Calculated properties

intermetallic Mg2Au3Ga2 (#12) was studied in DFT-r2SCAN, where its reflectance (450 nm) equals 64 %, its reflectance (550 nm) equals 60 %, its reflectance (633 nm) equals 62 % and its reflectance (650 nm) equals 62 %.
Within r²SCAN+SOC, BaAs2Te4 (Fdd2) is found to have a valence spin splitting of 200 meV, a valence spin splitting coefficient α of 0.99 eV Å, a conduction spin splitting of 7 meV and a conduction spin splitting coefficient α of 0.25 eV Å.
AgBi2RhO6 (silver bismuth rhodium oxide) (#146) was studied in DFT-r2SCAN, where its mean Bader charge (Ag) equals 0.68 e, its mean Bader charge (Bi) equals 2.14 e, its mean Bader charge (Rh) equals 1.51 e and its mean Bader charge (O) equals -1.08 e.
Cs3ScCl6 (C2/c) was studied in r²SCAN+rVV10 shifted to the HSE06 gap, where its refractive index at long wavelengths equals 1.68, its electronic permittivity equals 2.83, its refractive index at 589 nm equals 1.71, its birefringence at long wavelengths equals 0.006, its birefringence at 589 nm equals 0.006 and its Abbe number equals 41.